Simulation summary

* CaRuNiGa2 (I-4m2, No. 119): DFT (PBEsol) E_form -0.37 eV/atom
* Au8Cu6InGa (Cmmm, No. 65): SevenNet-l3i5 (machine-learned potential) (remark: doubtful: it relaxed to a cell whose proportions differ from the given one's by over 8%) E_form -0.08 eV/atom
* D019 Ti3In (P63/mmc, No. 194), point defect Bi_In, substituted fraction x = 1/6: HSE06 hybrid DFT substitution energy -0.03 eV
* BaCa2Sn (Cmcm), (110) surface, 9.5 Å film: HSE06 hybrid DFT mean density of states in a window of roughly ±0.2 eV centred on EF 0.595 states/eV per atom